Calculated properties

rhombohedral CaPdAgZn [R3m]
functional: PET-MAD-S 1.6 (machine-learned potential)
lowest ω_opt(Γ) (< 0 if imaginary): 78.01 cm-1

orthorhombic VW₂MoSi₈ [Cmmm]
functional: r2SCAN+SOC
calculated energy gap: 0.00 eV